Simulation summary

At the r2SCAN+rVV10 on rescaled r2SCAN geometries level, I bound to a monovacancy in palladium (Pd) (space group Fm-3m) (I next to 12 Pd, including the vacancy's formation, I taken from HI with release of H2) (remark: not checked against measurements; run without spin, though r2SCAN would give the crystal moments) shows a solution energy (without zero-point energy) of 0.37 eV and a solution energy (with zero-point energy from r2SCAN) of 0.38 eV.
According to RPBE on r2SCAN geometries, Fe migration by the vacancy mechanism in Ti5Si3 (space group P63/mcm) (on Ti's site, paired with a vacancy of Ti) (remark: not checked against measurements) has a solute-vacancy binding energy (positive if they attract) of 0.01 eV.